Calculated properties

ThRu2SiC (Cmcm, No. 63) was studied in PBEsol, quasi-harmonic to first order, where its mean linear thermal expansivity at 300 K calculated with the PBEsol functional equals 5.8 ppm/°C, its mean linear CTE (300–1000 K, PBEsol) equals 6.4 ppm/°C and its thermodynamic Gruneisen parameter γ_th from PBEsol at T = 300 K equals 1.55.
Within PBEsol, quasi-harmonic to first order, ScRu2Al (Fm-3m) is found to have a mean linear thermal expansivity at 300 K calculated with the PBEsol functional of 9.3 ppm/°C, a mean linear CTE (300–1000 K, PBEsol) of 10.1 ppm/°C and a thermodynamic Gruneisen parameter γ_th from PBEsol at T = 300 K of 1.86.
Er3Sc (Pm-3m, No. 221) was studied in PBEsol, quasi-harmonic to first order, where its mean linear thermal expansivity at 300 K calculated with the PBEsol functional equals 11.1 ppm/°C, its mean linear CTE (300–1000 K, PBEsol) equals 12.1 ppm/°C, its thermodynamic Gruneisen parameter γ_th from PBEsol at T = 300 K equals 1.00 and its α_V B_T (300 K, PBEsol) equals 1.53 MPa/K.
Within PBEsol, quasi-harmonic to first order, B2 ScAg (Pm-3m) is found to have a mean linear thermal expansivity at 300 K calculated with the PBEsol functional of 13.9 ppm/°C, a mean linear CTE (300–1000 K, PBEsol) of 14.4 ppm/°C and a thermodynamic Gruneisen parameter γ_th from PBEsol at T = 300 K of 1.78.
Within PBEsol, quasi-harmonic to first order, orthorhombic Mo2NiB2 is found to have a mean linear thermal expansivity at 300 K calculated with the PBEsol functional of 5.8 ppm/°C, a mean linear CTE (300–1000 K, PBEsol) of 7.0 ppm/°C, a thermodynamic Gruneisen parameter γ_th from PBEsol at T = 300 K of 1.71 and an α_V B_T (300 K, PBEsol) of 5.46 MPa/K.
Within PBEsol, quasi-harmonic to first order, Cu6P2S (Immm, No. 71) is found to have a mean linear thermal expansivity at 300 K calculated with the PBEsol functional of 19.3 ppm/°C, a thermodynamic Gruneisen parameter γ_th from PBEsol at T = 300 K of 2.43 and an α_V B_T (300 K, PBEsol) of 7.04 MPa/K.
cubic Laves phase LuCo2 (Fd-3m) was studied in PBEsol, quasi-harmonic to first order, where its mean linear thermal expansivity at 300 K calculated with the PBEsol functional equals 11.3 ppm/°C, its mean linear CTE (300–1000 K, PBEsol) equals 11.6 ppm/°C, its thermodynamic Gruneisen parameter γ_th from PBEsol at T = 300 K equals 1.59 and its α_V B_T (300 K, PBEsol) equals 4.62 MPa/K.
DyPaN2 (R-3m, No. 166) was studied in PBEsol, quasi-harmonic to first order, where its mean linear thermal expansivity at 300 K calculated with the PBEsol functional equals 6.3 ppm/°C, its mean linear CTE (300–1000 K, PBEsol) equals 7.3 ppm/°C and its thermodynamic Gruneisen parameter γ_th from PBEsol at T = 300 K equals 1.50.
rock-salt LaSb (Fm-3m) was studied in PBEsol, quasi-harmonic to first order, where its mean linear thermal expansivity at 300 K calculated with the PBEsol functional equals 9.8 ppm/°C, its mean linear CTE (300–1000 K, PBEsol) equals 10.0 ppm/°C and its thermodynamic Gruneisen parameter γ_th from PBEsol at T = 300 K equals 1.38.
Ni4AlB4 (Immm, No. 71) was studied in PBEsol, quasi-harmonic to first order, where its mean linear thermal expansivity at 300 K calculated with the PBEsol functional equals 10.5 ppm/°C, its mean linear CTE (300–1000 K, PBEsol) equals 12.2 ppm/°C, its thermodynamic Gruneisen parameter γ_th from PBEsol at T = 300 K equals 1.90 and its α_V B_T (300 K, PBEsol) equals 7.06 MPa/K.
TbPd2P2 (I4/mmm, No. 139) was studied in PBEsol, quasi-harmonic to first order, where its mean linear thermal expansivity at 300 K calculated with the PBEsol functional equals 13.5 ppm/°C, its mean linear CTE (300–1000 K, PBEsol) equals 14.2 ppm/°C, its thermodynamic Gruneisen parameter γ_th from PBEsol at T = 300 K equals 2.49 and its α_V B_T (300 K, PBEsol) equals 5.98 MPa/K.
CaCdGe (P-62m, No. 189) was studied in PBEsol, quasi-harmonic to first order, where its mean linear thermal expansivity at 300 K calculated with the PBEsol functional equals 18.3 ppm/°C and its thermodynamic Gruneisen parameter γ_th from PBEsol at T = 300 K equals 1.69.
Within PBEsol, quasi-harmonic to first order, YRu2B2 (I4/mmm, No. 139) is found to have a mean linear thermal expansivity at 300 K calculated with the PBEsol functional of 5.1 ppm/°C, a mean linear CTE (300–1000 K, PBEsol) of 4.9 ppm/°C, a thermodynamic Gruneisen parameter γ_th from PBEsol at T = 300 K of 0.60 and an α_V B_T (300 K, PBEsol) of 1.46 MPa/K.
Within PBEsol, quasi-harmonic to first order, Na2Mo3As3 (P-6m2, No. 187) is found to have a mean linear thermal expansivity at 300 K calculated with the PBEsol functional of 21.9 ppm/°C, a thermodynamic Gruneisen parameter γ_th from PBEsol at T = 300 K of 1.19 and an α_V B_T (300 K, PBEsol) of 2.26 MPa/K.
Li2BiSe2Br (R3m, No. 160) was studied in PBEsol, quasi-harmonic to first order, where its mean linear thermal expansivity at 300 K calculated with the PBEsol functional equals 19.0 ppm/°C, its thermodynamic Gruneisen parameter γ_th from PBEsol at T = 300 K equals 1.06 and its α_V B_T (300 K, PBEsol) equals 1.66 MPa/K.
Within PBEsol, quasi-harmonic to first order, SrB2C6 (Fmm2) is found to have a mean linear thermal expansivity at 300 K calculated with the PBEsol functional of 3.3 ppm/°C, a mean linear CTE (300–1000 K, PBEsol) of 4.7 ppm/°C, a thermodynamic Gruneisen parameter γ_th from PBEsol at T = 300 K of 0.61 and an α_V B_T (300 K, PBEsol) of 0.92 MPa/K.
HfW3N (P4/nmm) was studied in PBEsol, quasi-harmonic to first order, where its mean linear thermal expansivity at 300 K calculated with the PBEsol functional equals 5.1 ppm/°C, its mean linear CTE (300–1000 K, PBEsol) equals 5.6 ppm/°C, its thermodynamic Gruneisen parameter γ_th from PBEsol at T = 300 K equals 1.75 and its α_V B_T (300 K, PBEsol) equals 4.58 MPa/K.
SrOsSi3 (I4mm) was studied in PBEsol, quasi-harmonic to first order, where its mean linear thermal expansivity at 300 K calculated with the PBEsol functional equals 10.9 ppm/°C, its mean linear CTE (300–1000 K, PBEsol) equals 11.8 ppm/°C and its thermodynamic Gruneisen parameter γ_th from PBEsol at T = 300 K equals 1.63.
Within PBEsol, quasi-harmonic to first order, Ti2WAl (Fm-3m, No. 225) is found to have a mean linear thermal expansivity at 300 K calculated with the PBEsol functional of 7.0 ppm/°C, a mean linear CTE (300–1000 K, PBEsol) of 7.6 ppm/°C and a thermodynamic Gruneisen parameter γ_th from PBEsol at T = 300 K of 1.42.
Al5Si5C6N4 (P3m1, No. 156) was studied in PBEsol, quasi-harmonic to first order, where its mean linear thermal expansivity at 300 K calculated with the PBEsol functional equals 2.6 ppm/°C, its mean linear CTE (300–1000 K, PBEsol) equals 4.6 ppm/°C, its thermodynamic Gruneisen parameter γ_th from PBEsol at T = 300 K equals 0.69 and its α_V B_T (300 K, PBEsol) equals 1.58 MPa/K.
ScNbGaC (P6_3mc, No. 186) was studied in PBEsol, quasi-harmonic to first order, where its mean linear thermal expansivity at 300 K calculated with the PBEsol functional equals 7.3 ppm/°C, its mean linear CTE (300–1000 K, PBEsol) equals 8.1 ppm/°C and its thermodynamic Gruneisen parameter γ_th from PBEsol at T = 300 K equals 1.30.
SrAg4Cd2 (I4/mmm, No. 139) was studied in PBEsol, quasi-harmonic to first order, where its mean linear thermal expansivity at 300 K calculated with the PBEsol functional equals 21.0 ppm/°C, its thermodynamic Gruneisen parameter γ_th from PBEsol at T = 300 K equals 2.26 and its α_V B_T (300 K, PBEsol) equals 4.48 MPa/K.
zinc blende Ge0.5Si0.5 was studied in PBEsol, quasi-harmonic to first order, where its mean linear thermal expansivity at 300 K calculated with the PBEsol functional equals 4.3 ppm/°C, its mean linear CTE (300–1000 K, PBEsol) equals 5.1 ppm/°C and its thermodynamic Gruneisen parameter γ_th from PBEsol at T = 300 K equals 0.61.
Within PBEsol, quasi-harmonic to first order, Ho2MgZrAs4 (P4/mmm, No. 123) is found to have a mean linear thermal expansivity at 300 K calculated with the PBEsol functional of 11.3 ppm/°C, a mean linear CTE (300–1000 K, PBEsol) of 11.7 ppm/°C, a thermodynamic Gruneisen parameter γ_th from PBEsol at T = 300 K of 1.61 and an α_V B_T (300 K, PBEsol) of 2.95 MPa/K.